MoCl₅⁻ + AsH₃⁺ ion-pair channel of gas-phase MoCl₅(AsH₃) under electron impact
functional: PBE0-D3(BJ)//ωB97X-D3(BJ)
remark: not checked against measurements
reaction threshold energy from thermochemistry at 0 K: 6.09 eV